First-principles data

rev-vdW-DF2//r2SCAN+rVV10 run on OH-terminated amorphous HfO2 (6.7 OH nm⁻²), reaction C6H15Si* + H2O → C6H16OSi + H* at a full inhibitor layer of butyl(dimethylamino)dimethylsilane (bound by SiMe2(nBu)(NMe2) + H* → SiC6H15* + C2H7N; 2.5 per nm²), 1.19 nm² cell (remark: r2SCAN+rVV10 missed its lab check on layers' densities and losses; one patch of a glass that a learned potential made) finished: reaction energy to the adsorbed products, relative to the separated reactants = -0.14 eV
rev-vdW-DF2//r2SCAN+rVV10 run on bare TiN(100), reaction [C2H5S]* + MoCl5 → Cl* + [C2H5S]MoCl4* at a full inhibitor layer of diethyl disulfide (bound by Et2S2 → 2 C2H5S*; 2.8 per nm²), less one molecule per cell,, 1.78 nm² cell (remark: not checked against measurements) finished: ΔE, separated reactants → separated products = -0.65 eV